Simulation summary

crystal  case  theory  remark  result
metathesis reaction CuCl + SiH2I2 → CuI + SiH2ClI in the gas phase  -  PW6B95-D3(BJ)//ωB97X-D3(BJ)  not checked against measurements  enthalpy of reaction at 298 K -57.2 kJ/mol
gas-phase reaction CH3CHNH → CH3CHN + H  -  CCSD(T)//PBE0-D3(BJ)  -  reaction enthalpy at 298 K 375.0 kJ/mol
gas-phase reaction Al(N(CH3)2)I2 → Al(N(CH3)2)I + I  -  optB88-vdW//PBE0-D3(BJ)  not checked against measurements  reaction enthalpy at 298 K 318.3 kJ/mol
the gas-phase reaction Fe(acac)3 + HF → FeF(acac)2 + Hacac  acac: acetylacetonato  r2SCAN-D4//PBE0-D3(BJ)  not checked against measurements; a ground state's spin is unsure  reaction enthalpy at 298 K 4.4 kJ/mol
gas-phase reaction Al(CH3)ClF → AlCl + CH3F  -  ωB97M-V//PBE0-D3(BJ)  not checked against measurements  reaction enthalpy at 298 K 331.6 kJ/mol
gas-phase oxidative addition MoCp2 + Si2H6 → Mo(SiH3)2Cp2  -  r2SCAN-D4//ωB97X-D3(BJ)  the same calculation in ωB97M-V missed its lab check on transition metals' reaction enthalpies  enthalpy of reaction at 298 K -169.8 kJ/mol
the gas-phase reaction CH3N(CH3)CHO → CH3N(CH3)CO + H  -  ωB97M-V//PBE0-D3(BJ)  not checked against measurements  reaction enthalpy at 298 K 393.3 kJ/mol
gas-phase reaction NiCp2 → NiCp + Cp  -  ωB97M-V//PBE0-D3(BJ)  not checked against measurements; unsure, as CCSD(T) disagrees  reaction enthalpy at 298 K 333.9 kJ/mol